When an O atom (bonded to 2 Ga and 1 Zn; 2.80 Å from the defect) at an O vacancy (charge 0; the missing O was bonded to 1 In, 2 Ga and 1 Zn; nearest metals Zn at 1.5 Å, Ga at 1.7 Å, Ga at 2.3 Å, In at 2.4 Å and Ga at 3.7 Å) in low-density non-crystalline InGaZnO$_4$ (mass density 5.53 g/cm³) is calculated with DFT (r2SCAN) (remark: not checked against measurements; a learned potential made the glass; with the core hole its sign may differ), the O 1s BE shift (initial state only) vs. mean O BE of the defect-free film is 0.32 eV and the initial-state contribution to the O 1s binding energy shift, referenced to the same atom with no defect present is 0.13 eV.